| crystal | symmetry | measured | theory | result |
|---|---|---|---|---|
| AcCs3Br6 | No. 167 | - | HSE06 | calculated band gap 5.80 eV |
| shandite-type Ni3Sn2S2 | R-3m | density = 6.97 g/cm³ (rhombohedral, calculated from X-ray cell) | r2SCAN | density 6.95 g/cm³; energy above competing phases 0 meV/atom; cohesive energy 4.16 eV/atom; states at Fermi level 0.41 per eV per atom |